Task: estimate the SevenNet-l3i5 (machine-learned potential) result for NbMoN₂ in P-6m2 (remark: without LO-TO splitting).
Answer: highest-frequency Γ mode without LO–TO splitting 682 cm⁻¹

Q: What does r2SCAN give for a Mn-on-Cu substitution (Mn_Cu) (next to 2 Al, 4 Co and 8 Cu) in CoCu₂Al in P4mm (1 out of 16) (remark: doubtful: it includes the strain energy of another functional's geometry)?
A: The substitution energy E_sub is -0.6 eV.